formula  symmetry  case  functional  remark  result
MnCo2Al4  #166  -  PBEsol  -  electronic density of states near the Fermi level (within about 0.2 eV) 0.428 states/eV per atom; spin polarization ratio near the Fermi energy -16.85 %; maximum site-projected spin moment 2.658 μB; magnetocrystalline anisotropy energy E_MCA (positive favors an easy axis) 0.002 meV/atom; magnetocrystalline anisotropy energy density (positive for an easy axis) 0.029 MJ/m³; orbital part of the moment on the most strongly magnetic element 0.023 μB
Cu2AuIn  #123  -  rSCAN  -  electronic density of states near the Fermi level (within about 0.2 eV) 0.269 states/eV per atom; mean magnitude of the group velocity on the Fermi surface 11.91 10⁵ m/s
Co21NiPt2  #71  at 6 GPa  PBEsol  -  calculated bandgap energy 0.00 eV
ZnZrO3 (zinc zirconate)  #62  -  rigid-ion Morse (force field)  without LO-TO splitting  highest Γ-point phonon frequency 853 cm⁻¹
DyCu3B2  P6/mmm  -  PET-OMat-S (machine-learned potential)  without LO-TO splitting  highest Γ-point phonon frequency 406 cm⁻¹
CdY2Cu2  #127  -  vdW-DF2  doubtful: it includes the strain energy of another functional's geometry  E_f -0.36 eV per atom
KNp2Te6  Immm  +3% biaxial strain in the (001) plane, other dimensions held  PBEsol  -  electronic density of states near the Fermi level (within about 0.2 eV) 1.748 states/eV per atom; spin polarization ratio near the Fermi energy 90.03 %; strain-induced change in total energy 16.92 meV/atom; ⟨σ∥⟩ (tension positive) 2.636 GPa
ZnRh2Se4  C2/m  -  SevenNet-l3i5 (machine-learned potential)  -  E_f -0.42 eV per atom
FeZn7  #225  -  MACE-MPA-0 (machine-learned potential)  -  B0 89 GPa
Ba3CaSn2O8  P-3m1  -  r²SCAN0  -  calculated Eg^dir 5.677 eV
BaPbRhGe2  I4mm  -  LDA  -  electronic density of states near the Fermi level (within about 0.2 eV) 0.365 states/eV per atom
Rb4CuAu3O8  #8  -  r2SCAN  -  me* 2.61 mₑ
Hf3WN6  Cmc21  -  PET-OMAD-S (machine-learned potential)  -  B0 194 GPa
CsTaN2O8  #12  -  TASK  -  median photon energy of the optical transitions 8.988 eV
BaFe4O7  #176  +2.25% uniaxial strain along [1-100], other dimensions held  HSE06  not the ground state  maximum site-projected spin moment 4.214 μB; strain-induced change in total energy 4.450 meV/atom; uniaxial stress (tension positive) 4.595 GPa
Ga5AlB2N8  P3m1  at 3 GPa  CAM-B3LYP  -  calculated bandgap energy 7.29 eV